Calculated properties

formula & case & method & remark & harmonic wavenumber [cm^-1] \\
\hline
α-cristobalite SiO$_{2}$(101) surface with 4.9 single silanol groups per nm² & gain peak (mostly the antisymmetric Si-O stretch of O bonded to two Si) in the infrared difference spectrum (after less before, reacting groups only, field normal to the surface, 20 cm-1 line width) of the step O-H* + Si(nPr)(OMe)3 → O-Si(OMe)3* + C3H8, lateral cell size 1.6 nm² & r2SCAN+rVV10 & such values missed their lab check in r2SCAN+rVV10; the product may have lower forms & 1160 \\